DFT results

Q: What does HSE give for a vacancy on the silicon sublattice in β-Si3N4 (charge -3, spin 1/2, about Cs symmetry, nucleus: N with 2 Si at 1.62 Å, 3.04 Å from the atom with the most spin, mean of 2 alike)?
A: The smallest-magnitude principal value of the ¹⁴N hyperfine tensor is 3.36 MHz, the intermediate-magnitude principal value of the ¹⁴N hyperfine tensor is 3.42 MHz, the principal ¹⁴N hyperfine coupling constant of largest magnitude is 6.91 MHz and the core-polarization correction to the ¹⁴N Fermi-contact hyperfine coupling is -0.97 MHz.

Task: estimate the HSE result for silicon substituting for nitrogen in AlN (charge +2, spin 3/2, about C3v symmetry, nucleus: N with 4 Al at 1.86 to 1.91 Å, 2.94 Å from the atom with the most spin, mean of 3 alike).
Answer: smallest-magnitude principal value of the ¹⁴N hyperfine tensor 3.99 MHz, intermediate-magnitude principal value of the ¹⁴N hyperfine tensor 4.00 MHz, principal ¹⁴N hyperfine coupling constant of largest magnitude 9.52 MHz and core-polarization correction to the ¹⁴N Fermi-contact hyperfine coupling -1.70 MHz